Calculated properties

trigonal Ni2Al3 in P-3m1, disorder due to antisite defects, long-range order parameter 0.00, where 1 is ordered and 0 random
functional: PBEsol
remark: the lattice partly rebuilt itself on relaxing; a cell changed shape, which a film might not allow
root-mean-square displacement of the atoms from their lattice sites: 1.17 Å
largest principal strain against the perfect crystal at equal volume (in any cell, uncertain by up to 2 points): 3.9 %

hydroxylated wurtzite ZnO(0001) surface with 5.6 OH per nm² in bridge sites, Cl atom (in ClMoO2; bonded to Mo, and to Zn of the surface) of the adsorbed product of the step O-H* + MoO2Cl2 → O-MoO2Cl* + HCl, coverage 0.92 per nm²
functional: r2SCAN+rVV10
remark: the slab has an unscreened polarization field; the product may have lower forms
bond length Cl-Mo: 2.62 Å
bond length Cl-Zn (to the surface): 2.44 Å
height above the adsorbate-free surface's top heavy atom: 1.2 Å

amorphous In-Ga-Zn oxide (In:Ga:Zn = 4:2:3), Ga atom (bonded to 5 O at 1.89 to 2.01 Å), defect-free, quenched sample 4
functional: r2SCAN with semicore states
remark: such values missed their lab check; a learned potential made the glass
quadrupole coupling C_Q of ⁷¹Ga: 14.6 MHz

amorphous 10:1:1 indium-gallium-zinc oxide, O atom (bonded to 4 In; to 3 In without the defect; 2.67 Å from the defect) at an O vacancy holding two H (charge 0; as two H on metals; the missing O was bonded to 4 In; nearest metals In at 2.1 Å, In at 2.2 Å, In at 2.3 Å, In at 2.3 Å and In at 3.4 Å)
functional: HSE06 on r2SCAN geometries
remark: such values missed their lab check; a learned potential made the glass
quadrupole coupling C_Q of ¹⁷O: 2.95 MHz

elementary step CH2CC* → CH2* + C2* over the Si termination of C49-TiSi2(021) indexed with a < c < b
functional: harmonic transition-state theory on rev-vdW-DF2
remark: this method missed its lab check on barriers
log10 of the forward rate constant in s⁻¹ (200 °C): 1.1
log10 of the forward rate constant in s⁻¹ (300 °C): 3.1
log10 of the forward rate constant in s⁻¹ (400 °C): 4.5
log10 of the backward rate constant in s⁻¹ (300 °C, per site at unit coverages): 5.6

cuprostibite (Cu2Sb), averaged over orientations, single crystal with fully diffuse surfaces
functional: r2SCAN + spin-orbit coupling + a Boltzmann size-effect model
remark: not checked against measurements; its bulk resistivity comes from a calculation that missed its lab check
square-wire resistivity at 295 K (5 nm wide): 34.0 μΩ cm
square-wire resistivity at 295 K (10 nm wide): 21.9 μΩ cm
square-wire resistivity at 295 K (20 nm wide): 15.8 μΩ cm
square-wire resistivity at 295 K (50 nm wide): 12.2 μΩ cm

oxygen vacancy in amorphous In–Ga–Zn–O (In:Ga:Zn = 2:1:3), 162-atom sample no. 2
functional: HISS
remark: a learned potential made the glass; not checked against measurements
transition level below conduction band (+2/0, between each charge's most stable site): -0.07 eV

gaseous GaMe3(OMe2), name: (dimethyl ether)trimethylgallium
functional: PBE0-D3(BJ)//ωB97X-D3(BJ)
remark: not checked against measurements; the ion is at best metastable; a dipole-bound anion wouldn't show in this basis
adiabatic electron affinity (the anion is in loosely held pieces): -0.42 eV

low quartz (SiO2), C_O–P_Si center, charge 0, spin 1/2, about C1 symmetry, nucleus: O with 1 P at 1.58 Å and 1 Si at 1.65 Å, 2.64 Å from the atom with the most spin
functional: HSE06
net p spin on the atom (in its PAW sphere): 0.022 electrons

bare Cu(110) following fluorine adsorption, 11.2 × 10¹⁴ cm⁻² F added, 0.72 nm² cell
functional: r2SCAN+rVV10
remark: a rebuilt layer, which a real surface needn't reach; from a provisional projection
mean F-Cu ICOHP (added F bonded to 3 Cu): -1.15 eV
mean F-Cu bond order ICOBI (added F bonded to 3 Cu): 0.13

monoclinic HfZrO4 in Pc, interstitial Mn (Mn_i) diffusion, an ordered alloy, path: the lowest for long-range travel along one line, charge 0
functional: PBEsol
remark: a change of spin could lower the barrier; a rival form or path lies close; the supercell may bias an open shell's anisotropy; not checked against measurements
lowest principal value of the saddle's elastic dipole less the ground state's orientation average (positive if it expands the crystal): -0.8 eV
middle principal value of the saddle's elastic dipole less the ground state's orientation average (positive if it expands the crystal): 4.8 eV
highest principal value of the saddle's elastic dipole less the ground state's orientation average (positive if it expands the crystal): 13.8 eV

a single Mo adatom on Ru(0001) with Pt in a quarter of its top layer
functional: r2SCAN+rVV10
remark: this method missed its lab check on metal adatoms; the added element's arrangement is assumed
adsorption energy from the free atom (negative if bound): -4.927 eV